DFT results

HSE06 predicts that Cd replacing Na (site 2 of 2) in BiTaNa2O6 in R3, No. 146 (1 in 8) has a calculated energy of the lowest unoccupied state relative to the highest occupied state of 0.000 eV.